{"formula": "C24H32CoN10O10", "sg": "No. 2", "xc": "r²SCAN+rVV10", "hole mass (at 2° from a) [m_e]": 47}
{"formula": "NiRh3Ga4", "sg": "Fmmm", "xc": "r2SCAN meta-GGA", "resistivity times mean free path along worst axis [×10⁻¹⁶ Ω m²]": 22.5}